orthorhombic Pt<sub>3</sub>La<sub>4</sub>Si [Pmm2, #25] by DFT-r2SCAN -> average Bader volume of La 22.6 Å3, average Bader volume of Pt 29.5 Å3, average Bader volume of Si 26.5 Å3